Computed values

## amorphous SiO₂ surface carrying 4.1 × 10¹⁴ OH/cm², band of the Si-H stretch of SiH3 bonded to O (the higher in wavenumber of 2 such; one mode per cell) at the reacting site before the step O-H* + O-SiH3* → (O)2SiH2* + H2 (earlier: SiH3(NiPr2) binds at O-H and loses NiPr2 as HNiPr2), in-plane cell area of 1.5 nm²
DFT-PBEsol results
remark: not checked against measurements; one small patch, and a learned potential made the glass
infrared intensity (per cell, field normal to the surface): 0.0 km/mol

## amorphous InGaZnO₄, O atom (bonded to 2 In and 2 Ga; to 1 In and 2 Ga without the defect; 3.42 Å from the defect) at interstitial H (charge -1; as a hydroxyl; nearest metals Ga at 2.4 Å, In at 2.6 Å, Ga at 2.7 Å, Zn at 2.8 Å and In at 3.3 Å)
DFT-r2SCAN results
remark: such values missed their lab check; a learned potential made the glass; it may ionize in a larger cell; metals trap two of the electrons, and in HSE06 such forms are almost never as stable as charge +1
quadrupole coupling C_Q of ¹⁷O: -3.92 MHz
field-gradient asymmetry η: 0.82